We ran LAK on r2SCAN geometries on an In atom (bonded to 5 O at 2.11 to 2.23 Å) in amorphous In-Ga-Zn oxide (In:Ga:Zn = 5:1:3) (defect-free, quenched sample 6) (remark: such values missed their lab check, which had only other elements; a learned potential made the glass; the sign means little, as η is near 1) and found that its quadrupole coupling C_Q of ¹¹⁵In is 167 MHz.
When an In atom (bonded to 6 O; 3.33 Å from the defect) at interstitial H (charge -1; as H on metal; nearest metals In at 1.8 Å, In at 1.9 Å, In at 2.9 Å, In at 3.2 Å and In at 3.3 Å) in In-Ga-O in the amorphous phase (In:Ga at. ratio 3:1) is calculated with HSE06 on r2SCAN geometries (remark: such values missed their lab check, which had only other elements; a learned potential made the glass; usually not the lowest form at this charge), the quadrupole coupling C_Q of ¹¹⁵In is 129 MHz.
When an In atom (bonded to 6 O at 2.07 to 2.34 Å) in a-In–Ga–Zn–O with cation ratio In:Ga:Zn = 1:3:2 (non-defective cell, melt-quench realization 6) is calculated with LAK on r2SCAN geometries (remark: such values missed their lab check, which had only other elements; a learned potential made the glass), the quadrupole coupling C_Q of ¹¹⁵In is 176 MHz.
We ran LAK on r2SCAN geometries on an In atom (bonded to 5 O at 2.03 to 2.41 Å) in In-Zn-O in the amorphous phase (In:Zn at. ratio 2:1) (non-defective cell, melt-quench realization 5) (remark: such values missed their lab check, which had only other elements; a learned potential made the glass) and found that its quadrupole coupling C_Q of ¹¹⁵In is -206 MHz.
We ran LAK on r2SCAN geometries on an In atom (with a share of the trapped electrons; neighbours O at 2.14, 2.20, 2.20 and 2.25 Å; nearest metal In at 3.13 Å; 1.84 Å from the defect) at an O vacancy (charge 0; the missing O was bonded to 4 In; nearest metals In at 1.8 Å, In at 1.9 Å, In at 2.4 Å, In at 2.5 Å and Ga at 3.5 Å) in amorphous In-Ga oxide (In:Ga = 2:1) (remark: such values missed their lab check, which had only other elements; a learned potential made the glass) and found that its quadrupole coupling C_Q of ¹¹⁵In is 171 MHz and its field-gradient asymmetry η is 0.83.
When an In atom (bonded to 6 O at 2.12 to 2.26 Å) in amorphous In-Zn oxide (In:Zn = 5:1) (defect-free, quenched sample 7) is calculated with LAK on r2SCAN geometries (remark: such values missed their lab check, which had only other elements; a learned potential made the glass), the quadrupole coupling C_Q of ¹¹⁵In is -125 MHz.
When an In atom (bonded to 5 O; 3.96 Å from the defect) at an O vacancy holding one H (charge +1; as H on metal; the missing O was bonded to 2 In, 1 Ga and 1 Zn; nearest metals Ga at 1.7 Å, In at 2.2 Å, In at 2.5 Å, Zn at 2.5 Å and Ga at 3.2 Å) in a-In–Ga–Zn–O with cation ratio In:Ga:Zn = 2:1:3 is calculated with r2SCAN (remark: such values missed their lab check, which had only other elements; a learned potential made the glass), the quadrupole coupling C_Q of ¹¹⁵In is 285 MHz and the field-gradient asymmetry η is 0.29.
We ran LAK on r2SCAN geometries on an In atom (bonded to 5 O; to 6 O without the defect; 3.90 Å from the defect) at interstitial H (charge -1; as a hydroxyl; nearest metals In at 2.6 Å, In at 2.7 Å, In at 2.7 Å, In at 2.8 Å and In at 2.9 Å) in amorphous In2O3 (remark: such values missed their lab check, which had only other elements; a learned potential made the glass; it may ionize in a larger cell; metals trap two of the electrons, and in HSE06 such forms are almost never as stable as charge +1; includes a lasting rearrangement of the glass) and found that its quadrupole coupling C_Q of ¹¹⁵In is 164 MHz.